Calculated properties

Q: What does r2SCAN ΔSCF give for Nb on Zr's site next to a vacancy of Zr in monoclinic ZrO2 [P21/c] (charge -3, atom: Nb with 7 O at 1.81 to 2.40 Å, part of the defect) (remark: such values missed their lab check, which had only other elements)?
A: The Nb 3d BE shift referenced to the niobium-on-zirconium defect with charge +1 is -1.11 eV, the initial-state Nb 3d binding-energy shift with respect to the Nb_Zr defect with charge +1 is -1.23 eV and the final-state screening term in ΔEB(Nb 3d) relative to Nb_Zr(q = +1) is 0.12 eV.